Calculated properties

- surface reaction Si3H8* → SiH3SiH2* + SiH3* over Si-terminated tetragonal WSi2(112) pre-covered by 4.0 adsorbed N(CH3)2 per square nanometre, slab cell with a surface area of 1.24 nm²: RPBE//rev-vdW-DF2 (remark: not checked against measurements) reaction energy with each species adsorbed separately 0.58 eV
- AlClF2(a) → AlClF(a) + F(a) on the Al-terminated (100) face of NiAl: r2SCAN+rVV10//rev-vdW-DF2 (remark: this method puts whole depositions too far uphill) reaction energy with each species adsorbed separately 0.18 eV
- C2H5* + O* → C2H4* + OH* step on the (100) surface of Ir: RPBE//rev-vdW-DF2 (remark: not checked against measurements) reaction energy with each species adsorbed separately -0.48 eV
- the reaction RhO(MeCp)* → RhO* + (MeCp)* on Rh(100): rev-vdW-DF2 (remark: this method puts whole depositions too far uphill; a bond is so stretched that an adsorbate may be little more than its pieces) reaction energy with each species adsorbed separately -0.25 eV